DFT results

## clean silicon (001) surface with a 2×1 reconstruction, reaction SiH4(g) → SiH3* + H* (dissociative adsorption; SiH3 goes to the Ge atom and H to the Si atom) at neighbouring atoms of two dimers in one row (bare Si and bare Ge), 2.36 nm² surface cell
r2SCAN+rVV10 results
zero-point energy correction to the activation energy from the adsorbed state: -0.05 eV
zero-point energy correction to the transition-state energy relative to the separated reactants: -0.01 eV
zero-point energy correction to the adsorption energy before reaction: 0.04 eV

## quartz (SiO₂) in P3₂21, complex of a F dopant on an O site and a Mg dopant on a Si site, charge 0, spin 1/2, about C1 symmetry, nucleus: F with 1 Si at 1.63 Å and 1 Mg at 1.95 Å, part of the defect, 2.98 Å from the atom with the most spin
HSE06 hybrid DFT results
remark: HSE06, which gave the structure, may spread the hole too far; in a test radical the isotropic part was over 25% off the all-electron value
isotropic ¹⁹F hyperfine coupling constant: -2.78 MHz
axial component b of the fluorine-19 hyperfine interaction (A∥ = a_iso + 2b): 2.26 MHz

## wurtzite BeO in P6₃mc, interstitial H atom, charge +1, defect conc. 1E20 cm-3, w/o free-carrier scattering
HSE06 (partly with r2SCAN force constants) + T-matrix and Boltzmann transport results
remark: the same calculation in r2SCAN missed its lab check on dopants that give free carriers; the defect's scattering is probably a little low; rough, as an atom is too loosely held to be harmonic
mode-averaged phonon-defect scattering rate at 3 THz with only the interatomic force constants (IFCs) perturbed: 7.7 ns⁻¹
mode-averaged phonon-defect scattering rate at 4 THz with only the interatomic force constants (IFCs) perturbed: 48 ns⁻¹
mode-averaged phonon-defect scattering rate at 6 THz with only the interatomic force constants (IFCs) perturbed: 250 ns⁻¹
mode-averaged phonon-defect scattering rate at 8 THz with only the interatomic force constants (IFCs) perturbed: 110 ns⁻¹
mode-averaged phonon-defect scattering rate at 12 THz with only the interatomic force constants (IFCs) perturbed: 82 ns⁻¹
mode-averaged phonon-defect scattering rate at 16 THz with only the interatomic force constants (IFCs) perturbed: 120 ns⁻¹

## amorphous gallium zinc oxide with an atomic Ga:Zn ratio of 5:1, Ga atom (neighbours O at 1.79, 1.82, 1.89 and 1.90 Å; nearest metal Ga at 2.89 Å; 4.72 Å from the defect) at an O vacancy (charge +1; the missing O was bonded to 3 Ga; nearest metals Ga at 1.6 Å, Ga at 2.7 Å, Ga at 2.8 Å, Ga at 3.1 Å and Ga at 3.4 Å)
HSE06 on r2SCAN geometries results
remark: not checked against measurements; a learned potential made the glass; this method's Ga and In couplings were 30 to 70% too small in two measured radicals; the isotropic part lacks core polarization; this form is never the stable one in HSE06
⁶⁹Ga isotropic HFC constant: 19.4 MHz
⁶⁹Ga principal HFCC (smallest in magnitude): 18.7 MHz
gallium-69 principal hyperfine parameter A of intermediate magnitude: 18.9 MHz
gallium-69 principal hyperfine parameter A of largest magnitude: 20.7 MHz